{"formula": "Ca16Mg3Sn13", "sg": "Amm2", "xc": "r²SCAN", "mean Bader basin volume V_Bader of Ca [Å^3]": 16.0, "mean Bader basin volume V_Bader of Mg [Å^3]": 8.9, "mean Bader basin volume V_Bader of Sn [Å^3]": 48.6}
{"formula": "Ge2AsTe4", "sg": "C2/m", "xc": "r2SCAN+rVV10", "mean Bader basin volume V_Bader of Ge [Å^3]": 18.9, "mean Bader basin volume V_Bader of As [Å^3]": 20.5, "mean Bader basin volume V_Bader of Te [Å^3]": 34.4}
{"formula": "cubic Ir1 Pd1 Sc2", "sg": "Fm-3m", "xc": "r²SCAN", "mean Bader basin volume V_Bader of Sc [Å^3]": 10.1, "mean Bader basin volume V_Bader of Ir [Å^3]": 26.8, "mean Bader basin volume V_Bader of Pd [Å^3]": 21.5}
{"formula": "tetragonal In1 Mg14 Sc1", "sg": "P4/mmm", "xc": "r²SCAN", "mean Bader basin volume V_Bader of Sc [Å^3]": 19.9, "mean Bader basin volume V_Bader of Mg [Å^3]": 19.6, "mean Bader basin volume V_Bader of In [Å^3]": 46.3}
{"formula": "PtInSi", "sg": "P4/nmm", "xc": "r²SCAN", "mean Bader basin volume V_Bader of Pt [Å^3]": 24.6, "mean Bader basin volume V_Bader of In [Å^3]": 19.3, "mean Bader basin volume V_Bader of Si [Å^3]": 11.9}
{"formula": "cubic tantalum dihydride", "sg": "Fm-3m", "xc": "r²SCAN", "mean Bader basin volume V_Bader of Ta [Å^3]": 13.4, "mean Bader basin volume V_Bader of H [Å^3]": 4.8}
{"formula": "hexagonal Au1 Bi1 C2 Hf4", "sg": "P-6m2", "xc": "r²SCAN", "mean Bader basin volume V_Bader of Hf [Å^3]": 13.5, "mean Bader basin volume V_Bader of Au [Å^3]": 26.4, "mean Bader basin volume V_Bader of C [Å^3]": 14.5, "mean Bader basin volume V_Bader of Bi [Å^3]": 28.4}
{"formula": "orthorhombic Ba7 Ge9 In4", "sg": "Fmm2", "xc": "r²SCAN", "mean Bader basin volume V_Bader of Ba [Å^3]": 30.4, "mean Bader basin volume V_Bader of In [Å^3]": 29.1, "mean Bader basin volume V_Bader of Ge [Å^3]": 32.9}
{"formula": "triclinic Hf3 O12 Yb4", "sg": "P-1", "xc": "r²SCAN", "mean Bader basin volume V_Bader of Yb [Å^3]": 12.1, "mean Bader basin volume V_Bader of Hf [Å^3]": 10.2, "mean Bader basin volume V_Bader of O [Å^3]": 13.5}
{"formula": "monoclinic Cr1 K4 N2 O10", "sg": "P2_1/c", "xc": "r²SCAN", "mean Bader basin volume V_Bader of K [Å^3]": 19.3, "mean Bader basin volume V_Bader of Cr [Å^3]": 7.2, "mean Bader basin volume V_Bader of N [Å^3]": 5.7, "mean Bader basin volume V_Bader of O [Å^3]": 16.5}
{"formula": "rhombohedral Au2 Cu1 Ga1 Sc4", "sg": "R-3m", "xc": "r²SCAN", "mean Bader basin volume V_Bader of Sc [Å^3]": 11.4, "mean Bader basin volume V_Bader of Cu [Å^3]": 21.4, "mean Bader basin volume V_Bader of Au [Å^3]": 29.6, "mean Bader basin volume V_Bader of Ga [Å^3]": 23.7}
{"formula": "orthorhombic La5 N9 Si3", "sg": "Cmce", "xc": "r²SCAN", "mean Bader basin volume V_Bader of La [Å^3]": 18.9, "mean Bader basin volume V_Bader of Si [Å^3]": 3.2, "mean Bader basin volume V_Bader of N [Å^3]": 15.6}
{"formula": "monoclinic Au2 Ga3 La2", "sg": "C2/m", "xc": "r²SCAN", "mean Bader basin volume V_Bader of La [Å^3]": 22.5, "mean Bader basin volume V_Bader of Au [Å^3]": 26.3, "mean Bader basin volume V_Bader of Ga [Å^3]": 19.2}
{"formula": "monoclinic C7H12N2O6", "sg": "P2_1", "xc": "r2SCAN+rVV10", "mean Bader basin volume V_Bader of C [Å^3]": 7.4, "mean Bader basin volume V_Bader of H [Å^3]": 3.6, "mean Bader basin volume V_Bader of O [Å^3]": 17.5, "mean Bader basin volume V_Bader of N [Å^3]": 15.3}
{"formula": "Rh4Pt5Cu", "sg": "P4/mmm", "xc": "r²SCAN", "mean Bader basin volume V_Bader of Rh [Å^3]": 13.5, "mean Bader basin volume V_Bader of Pt [Å^3]": 15.9, "mean Bader basin volume V_Bader of Cu [Å^3]": 10.2}
{"formula": "monoclinic La2 Mg1 Pt2 Zn3", "sg": "Cm", "xc": "r²SCAN", "mean Bader basin volume V_Bader of La [Å^3]": 22.9, "mean Bader basin volume V_Bader of Mg [Å^3]": 7.9, "mean Bader basin volume V_Bader of Pt [Å^3]": 28.1, "mean Bader basin volume V_Bader of Zn [Å^3]": 19.1}
{"formula": "cubic La2 Si1 Zn1", "sg": "Fm-3m", "xc": "r²SCAN", "mean Bader basin volume V_Bader of La [Å^3]": 24.1, "mean Bader basin volume V_Bader of Zn [Å^3]": 24.2, "mean Bader basin volume V_Bader of Si [Å^3]": 30.8}
{"formula": "triclinic Mo1 Ti6 V2", "sg": "P-1", "xc": "r²SCAN", "mean Bader basin volume V_Bader of Ti [Å^3]": 14.2, "mean Bader basin volume V_Bader of V [Å^3]": 18.9, "mean Bader basin volume V_Bader of Mo [Å^3]": 24.3}
{"formula": "hexagonal Ge6 Mn6 Zr1", "sg": "P6/mmm", "xc": "r²SCAN", "mean Bader basin volume V_Bader of Zr [Å^3]": 14.0, "mean Bader basin volume V_Bader of Mn [Å^3]": 11.4, "mean Bader basin volume V_Bader of Ge [Å^3]": 16.9}
{"formula": "Ta2Ni3Se8", "sg": "Pbam", "xc": "r²SCAN", "mean Bader basin volume V_Bader of Ni [Å^3]": 12.3, "mean Bader basin volume V_Bader of Ta [Å^3]": 13.0, "mean Bader basin volume V_Bader of Se [Å^3]": 27.1}
{"formula": "tetragonal Al1 Mn1 Pd6", "sg": "P4/mmm", "xc": "r²SCAN", "mean Bader basin volume V_Bader of Mn [Å^3]": 10.9, "mean Bader basin volume V_Bader of Pd [Å^3]": 16.5, "mean Bader basin volume V_Bader of Al [Å^3]": 7.1}
{"formula": "tetragonal Ag1 Ba1 In2 Ir1", "sg": "P4/mmm", "xc": "r²SCAN", "mean Bader basin volume V_Bader of Ba [Å^3]": 30.2, "mean Bader basin volume V_Bader of Ir [Å^3]": 26.0, "mean Bader basin volume V_Bader of Ag [Å^3]": 28.3, "mean Bader basin volume V_Bader of In [Å^3]": 28.0}
{"formula": "monoclinic I6 La1 Na3", "sg": "C2", "xc": "r2SCAN+rVV10", "mean Bader basin volume V_Bader of Na [Å^3]": 10.1, "mean Bader basin volume V_Bader of La [Å^3]": 22.9, "mean Bader basin volume V_Bader of I [Å^3]": 55.2}
{"formula": "trigonal Sc3 Zn8 Zr1", "sg": "P3m1", "xc": "r²SCAN", "mean Bader basin volume V_Bader of Sc [Å^3]": 12.4, "mean Bader basin volume V_Bader of Zr [Å^3]": 17.7, "mean Bader basin volume V_Bader of Zn [Å^3]": 18.0}
{"formula": "MgV2O2F6", "sg": "C2", "xc": "r2SCAN+U", "mean Bader basin volume V_Bader of Mg [Å^3]": 5.4, "mean Bader basin volume V_Bader of V [Å^3]": 7.0, "mean Bader basin volume V_Bader of O [Å^3]": 13.8, "mean Bader basin volume V_Bader of F [Å^3]": 14.8}
{"formula": "monoclinic As1 Fe1 Li4 O6", "sg": "C2", "xc": "r2SCAN+U", "mean Bader basin volume V_Bader of Li [Å^3]": 2.9, "mean Bader basin volume V_Bader of Fe [Å^3]": 7.4, "mean Bader basin volume V_Bader of As [Å^3]": 5.9, "mean Bader basin volume V_Bader of O [Å^3]": 13.1}
{"formula": "hexagonal Rb1 Se2 Y1", "sg": "P6_3/mmc", "xc": "r2SCAN+rVV10", "mean Bader basin volume V_Bader of Rb [Å^3]": 28.1, "mean Bader basin volume V_Bader of Y [Å^3]": 15.4, "mean Bader basin volume V_Bader of Se [Å^3]": 38.4}
{"formula": "orthorhombic Sc2 Se1 Sn1", "sg": "Pmmn", "xc": "r²SCAN", "mean Bader basin volume V_Bader of Sc [Å^3]": 12.2, "mean Bader basin volume V_Bader of Sn [Å^3]": 36.7, "mean Bader basin volume V_Bader of Se [Å^3]": 30.7}
{"formula": "monoclinic Ce1 Mn1 O6 Sr2", "sg": "P2_1/c", "xc": "r2SCAN+U", "mean Bader basin volume V_Bader of Sr [Å^3]": 16.4, "mean Bader basin volume V_Bader of Ce [Å^3]": 14.8, "mean Bader basin volume V_Bader of Mn [Å^3]": 6.7, "mean Bader basin volume V_Bader of O [Å^3]": 13.3}
{"formula": "hexagonal Cu4 Si2 Ti3", "sg": "P-62m", "xc": "r²SCAN", "mean Bader basin volume V_Bader of Ti [Å^3]": 10.4, "mean Bader basin volume V_Bader of Cu [Å^3]": 13.7, "mean Bader basin volume V_Bader of Si [Å^3]": 17.7}
{"formula": "orthorhombic La2 P1 Pt3", "sg": "Fmmm", "xc": "r²SCAN", "mean Bader basin volume V_Bader of La [Å^3]": 20.5, "mean Bader basin volume V_Bader of Pt [Å^3]": 24.1, "mean Bader basin volume V_Bader of P [Å^3]": 19.3}
{"formula": "C16H10N4O4", "sg": "P-1", "xc": "r2SCAN+rVV10", "mean Bader basin volume V_Bader of C [Å^3]": 9.0, "mean Bader basin volume V_Bader of H [Å^3]": 6.2, "mean Bader basin volume V_Bader of O [Å^3]": 15.6, "mean Bader basin volume V_Bader of N [Å^3]": 19.2}